crystal, space group, system, theory, remark, result
ZnCu3, #12, "neutral antisite Cu on the Zn sublattice, 32-atom cell", r²SCAN, -, D(E) averaged from about 0.4 eV below to about 0.4 eV above EF 0.261 states/eV per atom
GaPt10Ir2Mn3, #99, middle pair, PBEsol+DMFT, -, largest long-lived d-shell local moment in the paramagnetic state 3.940 μB; highest instantaneous on-site magnetic moment of the d electrons 4.049 μB
PtHf2S3Se3, #8, -, r2SCAN+D3(BJ), -, volume 22.3 Å³/atom
Ga4In3PAs6, #160, "neutral antisite Ga on the In sublattice (site 1 of 3), 42-atom cell, from the pure elements", PET-OMat-S (machine-learned potential), -, formation enthalpy -0.37 eV
BiAg5Mg4, #123, "(110)-oriented surface, 7.1 Å film", HSE, -, theoretical bandgap 0.00 eV
Pt3PdFe, #8, -, r²SCAN, -, K0 230 GPa
TaMo2VS8, #25, "W dopant on a Mo site (site 2 of 2), 1 in 4", OFR2, -, D(E) averaged from about 0.4 eV below to about 0.4 eV above EF 0.499 states/eV per atom
InCu3Au, #74, -, r2SCAN+SOC, doubtful: it includes the strain energy of another functional's geometry, formation energy per atom -0.05 eV per atom
Cd7ZnS8, Amm2, "Ga substituting for Cd (site 2 of 5), 1 in 14", r²SCAN, -, "lattice parameter a 4.106 angstrom; cell parameter along the b axis 8.227 angstrom; c-axis length 23.19 angstrom; ⟨dNN⟩ (dopant site, 4-fold coordination) 2.355 angstrom; ΔV_atom/V_atom -0.381 %"
MoTiV2O8, #35, -, r²SCAN, -, lattice parameter a 6.495 angstrom; cell parameter along the b axis 6.557 angstrom; c-axis length 5.839 angstrom
SnAuZr6, #200, "Bi dopant on a Sn site, 1 in 4", r²SCAN, -, "lattice parameter a 5.572 angstrom; ⟨dNN⟩ (dopant site, 12-fold coordination) 3.152 angstrom; ΔV_atom/V_atom 0.497 %"
Cu2LiKBr4, #23, "(001)-oriented surface, 4.2 Å film", PET-MAD-S 1.6 (machine-learned potential), -, surface energy σ 0.11 J m⁻²
ordered PtS1.25Te0.75, #6, "neutral S-site vacancy (site 5 of 5), 24-atom cell, from the pure elements", PET-OMat-S (machine-learned potential), doubtful: it includes the strain energy of another functional's geometry, formation enthalpy 1.56 eV
Hg2Cd5Se7, #1, "neutral antisite Hg on the Se sublattice (site 5 of 7), 28-atom cell", r²SCAN, -, average outward displacement of the defect's nearest neighbors 0.090 angstrom; maximum displacement of a host atom from its unrelaxed position 0.813 angstrom
CdMgSSe, #123, -, r²SCAN, -, lattice parameter a 3.880 angstrom; c-axis length 5.475 angstrom; density 4.991 g/cm3; mean distance to the closest neighbouring atom 2.737 angstrom; mean interatomic distance between selenium and its 6 nearest neighbouring atoms 2.742 angstrom
NbTaSc2Ge2, #115, -, r²SCAN, -, theoretical bandgap 0.00 eV
Al2GaN2P, #156, "(11-20)-oriented surface, 10.0 Å film", PET-OMAD-S (machine-learned potential), -, surface energy σ 0.81 J m⁻²
AgBSe2, #2, "isolated sheet, 1 layer", v2-sregTM, -, CBM depth below vacuum 3.98 eV
D011 Al3Ni, -, "Hg dopant on an Al site (3-fold site), 1 in 24", r2SCAN+SOC, doubtful: it includes the strain energy of another functional's geometry, substitution energy E_sub 1.14 eV
Ti10Ga6N, P-31m, "Nb substituting for Ti (site 1 of 3), 1 in 20", HSE, -, D(E) averaged from about 0.4 eV below to about 0.4 eV above EF 0.601 states/eV per atom
NiRb2H4, #139, "(100)-oriented surface, 11.7 Å film", GGA-PBEsol, -, CBM depth below vacuum 1.99 eV
Ti3Sc, #59, -, HISS, -, theoretical bandgap 0.00 eV
Ga4Rh5Fe, #123, "(110)-oriented surface, 4.2 Å film", HSEsol, -, D(E) averaged from about 0.2 eV below to about 0.2 eV above EF 0.353 states/eV per atom; maximum local spin moment 3.659 μB
Al3NiCo2, #156, -, PET-OMat-S (machine-learned potential), -, formation energy per atom -0.19 eV per atom